Calculated properties

Formula & Space group & System & Functional & Remark & Electron affinity [eV] \\
\hline
rhombohedral Ta2WMoO11 & No. 160 & atomically thin sheet, 1L & r²SCAN+rVV10 & doubtful & 5.93 \\